Simulation summary

orthorhombic CrAs, biaxially strained by -0.8% in the (100) plane by GGA-PBE => net magnetization 1.20 Bohr magnetons per atom [lab value: CrAs (zincblende, F-43m): saturation moment per atom = 1.5 μB (film, 300 K, epitaxial on GaAs(001), field in plane, SQUID magnetometry)]
orthorhombic K₂NiAs₂ in #63 by GGA-PBE => net magnetization 0.00 Bohr magnetons per atom
monoclinic Y₂Ru₃Fe₃Si₄ in #10 by GGA-PBEsol => net magnetization 0.34 Bohr magnetons per atom
tetragonal Mn₃Fe₃GaGe in #99, biaxially strained by +2.25% in the (001) plane by GGA-PBE => net magnetization 1.51 Bohr magnetons per atom